Q: What does DFT (r2SCAN) give for Ba2O6RuSc (space group Fm-3m, #225)?
A: The exothermicity of the CO2 uptake reaction is 1.33 eV per molecule and the gravimetric CO2 uptake in the first step is 12.8 %.

Task: estimate the DFT (r2SCAN) result for double perovskite Ba2LuO6Os.
Answer: exothermicity of the CO2 uptake reaction 1.27 eV per molecule and gravimetric CO2 uptake in the first step 10.0 %

Q: What does DFT (r2SCAN) give for double perovskite Ba2O6OsZn?
A: The exothermicity of the CO2 uptake reaction is 1.78 eV per molecule and the gravimetric CO2 uptake in the first step is 3.5 %.

Q: What does DFT (r2SCAN) give for cubic double perovskite Ba2MgO6Os?
A: The exothermicity of the CO2 uptake reaction is 1.24 eV per molecule and the gravimetric CO2 uptake in the first step is 15.0 %.

Task: estimate the DFT (r2SCAN) result for Ba2CrNbO6 (space group R-3m, #166) (remark: the crystal is unstable).
Answer: exothermicity of the CO2 uptake reaction 2.07 eV per molecule

Q: What does DFT (r2SCAN) give for double perovskite barium manganese tungstate?
A: The exothermicity of the CO2 uptake reaction is 1.62 eV per molecule and the gravimetric CO2 uptake in the first step is 8.4 %.

Task: estimate the DFT (r2SCAN) result for O6ScSr2Ta (space group P21/c, #14).
Answer: exothermicity of the CO2 uptake reaction 1.40 eV per molecule and gravimetric CO2 uptake in the first step 13.3 %

Task: estimate the DFT (r2SCAN) result for rhombohedral double perovskite CrO6OsSr2.
Answer: exothermicity of the CO2 uptake reaction 1.33 eV per molecule and gravimetric CO2 uptake in the first step 11.4 %

Task: estimate the DFT (r2SCAN) result for Ba2CaO6Pu (space group P21/c, #14).
Answer: exothermicity of the CO2 uptake reaction 1.90 eV per molecule and gravimetric CO2 uptake in the first step 9.0 %

Q: What does DFT (r2SCAN) give for Sr2ReO5 (space group C2/m) (remark: the crystal is unstable)?
A: The exothermicity of the CO2 uptake reaction is 1.93 eV per molecule.